First-principles data

ordered InSe₀.₇₅S₀.₂₅ (112̄0) surface (R3m) | r2SCAN+rVV10 | specific surface energy 0.9 J/m^2
YScSe₃ (001) surface (Cmcm) | r²SCAN | specific surface energy 0.5 J/m^2
Mo₄Ru (011̄2) surface (R3̄m) | r²SCAN | specific surface energy 2.9 J/m^2
Ba₂LaTaO₆ (100) surface (C2/m) | r²SCAN | specific surface energy 1.0 J/m^2
Ta₃W₂ (105) surface (I4/mmm) | r2SCAN+rVV10 | specific surface energy 3.3 J/m^2
Hf₃Si₂ (201) surface (P4/mbm) | r²SCAN | specific surface energy 2.1 J/m^2
Ca₆Al₇O₁₆F (101) surface (I4̄2d) | r²SCAN (remark: may be polar) | specific surface energy 1.4 J/m^2
Y₂O₂Te (201̄) surface (C2/c) | r²SCAN | specific surface energy 0.8 J/m^2